First-principles data

1. R-type 2L-WS2 in a sliding-induced stacking transition from AbA BcB to AbA CaC, under a normal load of 0.5 GPa, stacking sequence read from the bottom, uppercase = anion: rev-vdW-DF2 (remark: not checked against measurements; this method probably binds layers somewhat too strongly) sliding barrier ΔE 18.36 meV per unit cell, sliding barrier per area ΔE/A 2.109 meV/Å^2
2. AbBcBbA BcCaCcB → AbBcBbA CaAbAaC interlayer slide in parallel bilayer WSi2N4, under a normal load of 2 GPa, stacking sequence read from the bottom, uppercase = anion: optB86b-vdW (remark: not checked against measurements; this method probably binds layers somewhat too strongly) sliding barrier ΔE 19.03 meV per unit cell, sliding barrier per area ΔE/A 2.598 meV/Å^2